Calculated properties

According to LAK on r²SCAN geometries, an O atom (bonded to 2 In and 2 Zn; 3.75 Å from the defect) at an O vacancy holding one H (charge +1; as H on metal; the missing O was bonded to 3 In and 1 Zn; nearest metals In at 1.8 Å, In at 2.0 Å, Zn at 2.2 Å, In at 2.4 Å and In at 3.4 Å) in amorphous InZnO_x (In/Zn = 5/1) (remark: such values missed their lab check; a learned potential made the glass; includes a lasting rearrangement of the glass) has a C_Q (e²qQ/h) of ¹⁷O of 1.80 MHz.